[DFT (r2SCAN)] orthorhombic ScMn2B6 (Immm), ferromagnetic: unit-cell parameter a = 3.036 angstrom, lattice constant b = 6.235 angstrom, cell length c = 8.226 angstrom, theoretical density = 4.686 g/cm^3, mean nearest-neighbor separation = 1.887 angstrom